LDA gives a sheet of Ga3Te2Se (remark: doubtful: it includes the strain energy of another functional's geometry) an E_mix (reference: GaTe and GaSe sheets of the same type) of 8.585 meV per atom.